Computed values

Formula & Case & Method & Remark & Q$_{Bader}$ of Cl (ground state) [e] & Q$_{Bader}$ of Cl (final state, incl. core-hole charge) [e] & Adsorbate's uptake of Bader electrons in response to core ionisation (overstates the charge transfer) & Initial-state Cl 2p3/2 CLS range over like atoms (max − min) [eV] \\
\hline
silanol-terminated SiO$_{2}$ (α-cristobalite, (101) face) with 4.9 single ≡Si–OH sites per nm² & Cl atom (in Cl2H2MoNO; bonded to Mo; accepting an H bond from O; one of 2 alike) of the adsorbed product of the step O-MoOCl3* + NH3 → O-MoOCl2(NH2)* + HCl (earlier: MoOCl4 binds at O-H and loses Cl as HCl), adsorption density 0.61 nm⁻² & r²SCAN on r²SCAN+rVV10 geometries & the product may have lower forms & -0.56 & 0.08 & 0.20 & 0.27 \\